First-principles data

monoclinic Al5Co (space group #10), ε_biax = +1% in the (001) plane | DFT (PBE) | first-shell Co bond distance (max.): 2.867 angstrom | (001) out-of-plane strain: -0.870 %